DFT results

Q: What does ωB97X-D3(BJ) give for gaseous Mo(cod)⁺ (quartet, cation of: (1,5-cyclooctadiene)molybdenum) (remark: a ground state's spin is unsure)?
A: The Hirshfeld charge on the Mo atom is 0.72 e, the Hirshfeld charge on the 1,5-cyclooctadiene ligand is 0.28 e, the Hirshfeld spin population on the Mo atom is 2.72 and the Hirshfeld spin population on the 1,5-cyclooctadiene ligand is 0.28.

Task: estimate the ωB97X-D3(BJ) result for gaseous MoCl3Br⁺ (doublet, cation of: bromotrichloromolybdenum).
Answer: Hirshfeld charge on the Mo atom 0.73 e, Hirshfeld charge on each Cl atom 0.05 e, Hirshfeld charge on the Br atom 0.12 e, Hirshfeld spin population on the Mo atom 0.74, Hirshfeld spin population on each Cl atom 0.07 and Hirshfeld spin population on the Br atom 0.07

Q: What does ωB97X-D3(BJ) give for gaseous MoCl3(OtBu) (name: (tert-butoxo)trichloromolybdenum)?
A: The Hirshfeld charge on the Mo atom is 0.65 e, the least positive Hirshfeld charge on one Cl atom is -0.21 e, the most positive Hirshfeld charge on one Cl atom is -0.20 e, the Hirshfeld charge on the tert-butoxo ligand is -0.04 e, the Hirshfeld spin population on the Mo atom is 1.54 and the lowest Hirshfeld spin population on one Cl atom is 0.12.

Q: What does ωB97X-D3(BJ) give for gaseous MoMeF2⁻ (quintet, anion of: difluoro(methyl)molybdenum)?
A: The Hirshfeld charge on the Mo atom is 0.28 e, the Hirshfeld charge on the methyl ligand is -0.38 e, the Hirshfeld charge on each F atom is -0.45 e, the Hirshfeld spin population on the Mo atom is 3.66, the Hirshfeld spin population on the methyl ligand is 0.12 and the lowest Hirshfeld spin population on one F atom is 0.10.